Calculated properties

crystal, system, theory, remark, A_iso(¹⁷⁷Hf) [MHz], axial hyperfine constant b of hafnium-177 with A∥ = a + 2b [MHz]
monoclinic hafnium oxide, "defect pair of a F interstitial defect and an Al-for-Hf substitution, charge -1, spin 1/2, about C1 symmetry, nucleus: Hf with 8 O at 2.04 to 2.33 Å, 2.22 Å from the atom with the most spin", r2SCAN on HSE06 geometries, this charge is never the stable one; the isotropic part lacks core polarization, -20.6, -0.55